DFT (r2SCAN) predicts that SrCaCu in C2/m, No. 12 has a mean Bader charge on strontium atoms of 1.11 e, a mean Bader charge on calcium atoms of 0.73 e and a mean Bader charge on copper atoms of -1.83 e.